## TiIrO3 (R-3m)
v2-sregTM results
density of states N(E) averaged over approximately E_F ± 0.2 eV: 0.776 states/eV per atom
spin polarization near the Fermi level: 84.29 %
largest atomic spin magnetic moment: 1.000 μ_B

## B4NP2As (Pm)
PET-OMAD-S (machine-learned potential) results
bulk modulus K: 177 GPa

## K2CdCl4 (C2/m)
MACE-MPA-0 (machine-learned potential) results
volume: 29 Å3/atom

## LuFeSi (Pnma)
WC results
remark: doubtful: it includes the strain energy of another functional's geometry
formation enthalpy: -0.7 eV per atom